Simulation summary

According to B2GP-PLYP-D3(BJ)//ωB97X-D3(BJ), gaseous RuF(NH2)⁺ (quartet, cation of: amidofluororuthenium) (remark: the doublet is spin-contaminated, so the true gap may differ much; spin-contaminated) has an electronic energy of the doublet relative to the quartet of 0.25 eV.
According to B2GP-PLYP-D3(BJ)//ωB97X-D3(BJ), the gas-phase dissociative electron attachment e⁻ + GeMe3(CH2tBu) → GeMe2(CH2tBu)⁻ + CH3 (remark: not checked against measurements) has a thermochemical onset at 0 K of 2.07 eV.